Computed values

Q: What does PBEsol ΔSCF on HSE06 geometries give for a Si atom (bonded to 4 O at 1.58 to 1.75 Å; 2.6 Å from the defect's centre; 1.2 Å into the amorphous SiO2 from the interface) at an O vacancy (charge +2; 2.7 Å into the amorphous SiO2 from the interface) in a stack of SiO$_2$/Si$_3$N$_4$ (remark: atoms' shifts narrowly missed their lab check; one small model of the interface; a final state kept from drawing electrons into an empty level; the frozen core made Si's shifts 12% too large in test molecules; includes this model's interface dipole)?
A: The core-level Si 2p binding-energy shift (relative to the mean line inside the amorphous Si3N4 without the defect) is 3.61 eV, the initial-state part of the Si 2p shift (relative to the mean line inside the amorphous Si3N4 without the defect) is 2.83 eV and the final-state (screening) part of the Si 2p shift (relative to the mean line inside the amorphous Si3N4 without the defect) is 0.78 eV.

Q: What does PBEsol + dilute-defect thermodynamics give for an aluminum vacancy in Al$_4$Ca (space group I4/mmm, no. 139) (site of multiplicity 4 and symmetry 4mm) (remark: the same calculation in r2SCAN missed its lab check on diffusion in compounds)?
A: The effective (Arrhenius) formation energy at 300 °C (stoichiometric crystal) is 0.58 eV, the effective (Arrhenius) formation energy at 300 °C (0.2 at.% excess Al) is 0.68 eV and the effective (Arrhenius) formation energy at 300 °C (0.2 at.% excess Ca) is 0.07 eV.

Q: What does HSE06 on r2SCAN geometries give for an O atom (bonded to 3 In and 1 Zn; 3.90 Å from the defect) at interstitial H (charge -1; as a hydroxyl; nearest metals In at 2.3 Å, Zn at 2.4 Å, In at 2.6 Å, In at 2.7 Å and In at 3.4 Å) in amorphous mixed oxide of indium, gallium and zinc in the atomic proportions 4:1:1 (remark: such values missed their lab check; a learned potential made the glass; it may ionize in a larger cell; metals trap two of the electrons, and in HSE06 such forms are almost never as stable as charge +1; includes a lasting rearrangement of the glass)?
A: The quadrupole coupling C_Q of ¹⁷O is 2.30 MHz.

Task: estimate the LAK on r2SCAN geometries result for a Ga atom (bonded to 4 O; 2.75 Å from the defect) at an O vacancy holding two H (charge 0; as two H on metals; the missing O was bonded to 1 In, 1 Ga and 1 Zn; nearest metals Ga at 1.9 Å, Zn at 2.3 Å, In at 2.5 Å, Ga at 2.8 Å and Ga at 3.1 Å) in InGaZnO$_4$ in the amorphous phase (remark: such values missed their lab check; a learned potential made the glass; includes a lasting rearrangement of the glass).
Answer: quadrupole coupling C_Q of ⁷¹Ga -17.2 MHz

Q: What does ωB97M-V//ωB97X-D3(BJ) give for the gas-phase DEA reaction SiCl(NH$_2$)$_3$ + e⁻ → Si(NH$_2$)$_3$ + Cl⁻ (remark: not checked against measurements)?
A: The thermochemical threshold energy at 0 K is 1.62 eV.

Q: What does harmonic transition-state theory on optB88-vdW//rev-vdW-DF2 give for the surface step cyclo[CH(SiCl)CHCHCHCH]* → (Cp)* + SiCl* on the Si-terminated C54-TiSi$_2$(111) surface (remark: the same calculation in rev-vdW-DF2 missed its lab check on barriers; the surface itself rearranges)?
A: The log10 of the backward rate constant in s⁻¹ (300 °C, per site at unit coverages) is 6.5.

Q: What does r2SCAN+rVV10 give for the reaction 1/2 F2(g) → F(surface) on clean InP(110) surface after uptake of 2.7 F atoms/nm² (1.47 nm² cell) (remark: this method missed its lab check on metals; a rebuilt layer, which a real surface needn't reach)?
A: The mean reaction energy (from zero up to this coverage) is -3.45 eV and the mean reaction energy (from 1.4 per nm² up to this coverage) is -3.79 eV.

Q: What does RPBE//rev-vdW-DF2 give for the reaction CH2CNC* + O* → CHCNC* + OH* on Ru(10-15)?
A: The activation barrier from the separately adsorbed reactants is 2.19 eV.

Q: What does transition-state theory on ωB97M(2)//PBE0-D3(BJ) give for the gas-phase reaction Ge(OtBu)4 → Ge(OH)(OtBu)3 + Me2C=CH2 (remark: not checked against measurements)?
A: The log10 of the high-pressure rate constant in s⁻¹ (200 °C) is -11.2, the log10 of the high-pressure rate constant in s⁻¹ (300 °C) is -6.7 and the log10 of the high-pressure rate constant in s⁻¹ (400 °C) is -3.6.

Q: What does vdW-DF2 give for tBuOH adsorbed on bare cubic TaN(100), distorted (coverage 0.65 per nm², intact) (remark: the thin slab distorts; the surface is metastable, as it has a lower form)?
A: The shortest bond from adsorbate O to surface Ta is 2.32 Å.

Task: estimate the r2SCAN+rVV10 result for aluminum and phosphorus co-doped HfO$_2$, monoclinic P21/c polymorph, 6.25% and 6.25% of cation sites respectively (stress-free, one quasi-random Hf28Al2P2O64 cell).
Answer: mean Born effective charge of Al 3.36 e, mean Born effective charge of Hf 5.07 e, mean Born effective charge of P 4.06 e and mean Born effective charge of O -2.45 e

Task: estimate the GGA-PBEsol result for interstitial iron in low quartz (SiO$_2$) (in the lowest form on its migration path) (remark: not checked against measurements).
Answer: relaxation volume (charge +1, Fermi level at the valence band top) 10.1 Å³ and relaxation volume (charge +1, Fermi level at the conduction band bottom) 22.6 Å³

Task: estimate the ωB97M-V//ωB97X-D3(BJ) result for the gas-phase dissociative ionization e⁻ + SiMe(NH2) → SiMe + NH2⁺ + 2 e⁻ (remark: not checked against measurements).
Answer: thermochemical threshold energy at 0 K 15.69 eV

Q: What does transition-state theory on optB88-vdW//r2SCAN+rVV10 give for the reaction O-H* + MoO2Cl2 → O-MoO2Cl* + HCl at a full inhibitor layer of ethanol (bound by EtOH + OH* → C2H5O* + H2O; 5.4 per nm²) on amorphous Al2O3 with 7.2 OH per nm² (1.11 nm² cell, gas at 10 Pa) (remark: not checked against measurements; one patch of a glass that a learned potential made; the slab has a lower form; with estimated vibrations)?
A: The log10 of the net rate per site in s⁻¹, ignoring competing reactions (250 °C) is 2.1, the log10 of the net rate per site in s⁻¹, ignoring competing reactions (400 °C) is 1.3 and the log10 of the net rate per site in s⁻¹, ignoring competing reactions (550 °C) is 0.9.

Task: estimate the RPBE ΔSCF on r2SCAN+rVV10 geometries result for a surface W atom (bonded to H and 10 W, and to N and C of the adsorbate; 0.2 Å above the adsorbate-free surface's top heavy atom; one of 2 alike) beside reacted Ti(NMe2)4 (split into C8H23N4Ti (on W) and H (on W)) on bare W(110) (coverage 0.88 per nm²) (remark: its lab check passed, but had no case like this; other products may be lower).
Answer: core-level W 4f7/2 binding energy (from the Fermi level, calibrated to one measured line) 31.52 eV and core-level W 4f7/2 binding-energy shift (relative to the substrate's own line) 0.13 eV

Task: estimate the r2SCAN+rVV10 result for rock-salt MgO with 4 Be for Mg in 16 formula units (one quasi-random cell, (001) film at -1% biaxial strain, space group P1, pseudocubic axes a ≤ b) (remark: not checked against measurements).
Answer: lattice constant a 4.101 Å, lattice constant b 4.109 Å, lattice constant c 4.208 Å, volume per formula unit 17.71 Å³ and largest deviation of a cell angle from 90° 1.5 degrees